Simulation summary

Calculations on TiSi3O8 (space group P2/m) (+0.5% biaxial strain in the (001) plane) with DFT-r2SCAN yield a longest O–neighbour distance in the first coordination sphere of 1.992 Å and a strain component in the direction normal to (001) of -0.474 %.

With DFT-HSE06, we obtain for HfZrMoTiO₈ (space group P222, No. 16) (uniaxially strained by +0.8% along [010]) a longest O–neighbour distance in the first coordination sphere of 2.163 Å and a mean ε_trans of -0.188 %.

With DFT-r2SCAN, we obtain for calcium scandate (space group Pnma, No. 62) (at 20 GPa) a longest O–neighbour distance in the first coordination sphere of 2.368 Å and a volume strain ε_V of -10.36 %.

Calculations on ruthenium tetroxide (space group C2/c, No. 15) ((001)-plane biaxial strain: -2%) with r2SCAN+D3(BJ) yield a longest O–neighbour distance in the first coordination sphere of 1.688 Å and a strain component in the direction normal to (001) of 1.053 %.

Calculations on BaIrO₂ (space group Cmcm, No. 63) ((010)-plane biaxial strain: -1%) with DFT-r2SCAN yield a longest O–neighbour distance in the first coordination sphere of 2.027 Å and a strain component in the direction normal to (010) of 0.709 %.

With DFT-r2SCAN, we obtain for brannerite-type zinc metavanadate (space group C2/m, No. 12) (uniaxially strained by -1% along [001]) a longest O–neighbour distance in the first coordination sphere of 1.846 Å and a mean ε_trans of 0.152 %.

With r2SCAN+D3(BJ), we obtain for C₁₀H₉NO₂ (space group P2₁, No. 4) (at 2 GPa) a longest O–neighbour distance in the first coordination sphere of 1.215 Å and a volume strain ε_V of -10.77 %.

Calculations on C₁₂H₈O₄S₄ (space group C222₁, No. 20) ((001)-plane biaxial strain: +2.4%) with r2SCAN+D3(BJ) yield a longest O–neighbour distance in the first coordination sphere of 1.450 Å and a strain component in the direction normal to (001) of -0.983 %.

With r2SCAN+D3(BJ), we obtain for C₆H₇NO₃ (space group P2₁/m, No. 11) (at 1.5 GPa) a longest O–neighbour distance in the first coordination sphere of 1.448 Å and a volume strain ε_V of -8.088 %.

Calculations on carbon dioxide (space group Pbcn, No. 60) (at 2 GPa) with HSE06+D3 yield a longest O–neighbour distance in the first coordination sphere of 1.161 Å.

Calculations on moganite (silica) (uniaxially strained by -1.5% along [100]) with DFT-r2SCAN yield a longest O–neighbour distance in the first coordination sphere of 1.621 Å and a mean ε_trans of 0.169 %.

Calculations on Os3O6Br5Cl (space group Fmm2) (+2% uniaxial strain along [100]) with r2SCAN+D3(BJ) yield a longest O–neighbour distance in the first coordination sphere of 1.861 Å and a mean ε_trans of -0.772 %.